Ti3CN2 (space group Immm, #71)
functional: LDA (VWN)
calculated Eg: 0.00 eV